First-principles data

r2SCAN+rVV10 run on amorphous SiO2 surface with 4.1 OH groups per nm², band of the Si-C stretch of CH2 bonded to C and Si (mixed with the skeletal bend at Si bonded to C, two Cl and O; one mode per cell) at the reacting site after the step O-H* + Si(nPr)Cl3 → O-Si(nPr)Cl2* + HCl, cell area 1.5 nm² (remark: not checked against measurements; one small patch, and a learned potential made the glass; the product may have lower forms) finished: infrared band strength per cell for out-of-plane polarisation = 2.8 km/mol
rev-vdW-DF2 run on (110)-oriented silicon with hydrogen surface termination outside the reaction site, band of the antisymmetric stretch of H bonded to two Si (one mode per cell) at the reacting site after the step SiH3* → SiH* + H2(g) (at two bonded surface atoms (Ge-SiH3 and Ge-H)), cell area 1.3 nm² (remark: not checked against measurements; the product may have lower forms) finished: infrared band strength per cell for out-of-plane polarisation = 60 km/mol
GGA-PBEsol run on β-Si3N4(0001) with 6.0 NH2/nm² and 6.0 NH/nm², band of the N-H stretch of weakly hydrogen-bonded NH2 bonded to Hf and Si (the lower in wavenumber of 2 such; one mode per cell) at the reacting site after the step N-HfCl3* + NH3 → N-HfCl2(NH2)* + HCl (earlier: HfCl4 binds at N-H and loses Cl as HCl), cell area 1.5 nm² (remark: not checked against measurements; the product may have lower forms; rough, from few k-points) finished: sum of the two in-plane components of the infrared intensity per cell = 37 km/mol
GGA-PBEsol run on hydroxylated α-Al2O3(0001) surface with 15.3 bridging OH groups per nm², band of the bend of OH bonded to two Al (the highest in wavenumber of 3 such; 8 modes per cell) at the reacting site before the step O-H* + HfI4 → O-HfI3* + HI, cell area 1.4 nm² (remark: not checked against measurements; rough, from few k-points) finished: sum of the two in-plane components of the infrared intensity per cell = 1300 km/mol
rev-vdW-DF2 run on OH/H-terminated Ge(100)-(2×1) (one of each per dimer, all OH on the same side of the dimer row), band of the O-H stretch of weakly hydrogen-bonded OH bonded to Ge (2 modes per cell) at the reacting site after the step O-H* + SiMe3(NMe2) → O-SiMe3* + HNMe2, cell area 1.3 nm² (remark: not checked against measurements; the product may have lower forms) finished: infrared band strength per cell for out-of-plane polarisation = 23 km/mol
GGA-PBEsol run on hydroxylated m-HfO2(-111) with 2.3 terminal and 2.3 bridging OH groups per nm², band of the Si-O stretch of O bonded to Hf and Si (mixed with the skeletal bend at Si bonded to three C and O; bend of OH bonded to two Hf; one mode per cell) at the reacting site after the step O-H* + SiMe3Cl → O-SiMe3* + HCl, cell area 1.3 nm² (remark: not checked against measurements; the product may have lower forms; rough, from few k-points) finished: sum of the two in-plane components of the infrared intensity per cell = 18 km/mol